r2SCAN+rVV10 gives an unsupported 8-cation-layer (011) slab cleaved from ferroelectric o-Hf0.5Zr0.5O2 (Pca21) (polar axis c, Hf and Zr in alternate planes, at -3% biaxial strain, with 1 × (OH⁻ added on the positive face and H⁺ added on the negative face) per 35 Å² cell) (remark: not checked against measurements; it may have no barrier to the lower form; sensitive to the arrangement of H; only metastable; the k-mesh can miss a band edge) an electron affinity (polarization's positive face) of 3.13 eV. HSE06 on r2SCAN+rVV10 geometries predicts that a free-standing La2O3 (11-20) thin film of 8 cation layers (hexagonal, P-3m1) (indexed on a 3.9 × 3.9 × 6.1 Å cell, with 2 H2O taken up on each face per 41 Å² cell) (remark: not checked against measurements; sensitive to the arrangement of H; the k-mesh can miss a band edge) has an electron affinity (from the bulk band edge, mean of both faces) of 0.16 eV. one-shot HSE06 on r2SCAN+rVV10 orbitals and geometries predicts that an unsupported 8-cation-layer (011) slab cleaved from ferroelectric o-ZrO2 (Pca21) (polar axis c, with 4 H2O taken up on each face and 1 × (H⁺ taken off on the positive face and H⁺ added on the negative face) per 38 Å² cell) (remark: not checked against measurements; some molecules are loosely bound and turn easily; sensitive to the arrangement of H; the k-mesh can miss a band edge) has an electron affinity (polarization's negative face) of 0.81 eV. one-shot HSE06 on r2SCAN+rVV10 orbitals and geometries gives a free-standing (001) film of 10 cation layers cut from rutile (P42/mnm) TiO2 (2×2 cell, with 8 HF taken up on each face per 84 Å² cell) (remark: not checked against measurements; sensitive to the arrangement of H; one-shot gaps come out too wide in this compound; the k-mesh can miss a band edge) an electron affinity (from the bulk band edge, face with the higher vacuum level) of 4.54 eV and an electron affinity (from the bulk band edge, face with the lower vacuum level) of 4.52 eV. r2SCAN+rVV10 predicts that a free-standing (001) film of 6 cation layers cut from θ (C2/m) Al2O3 (indexed on a 11.8 × 2.9 × 5.6 Å cell, bare) (remark: not checked against measurements; the k-mesh can miss a band edge) has an electron affinity (from the bulk band edge, mean of both faces) of 4.56 eV.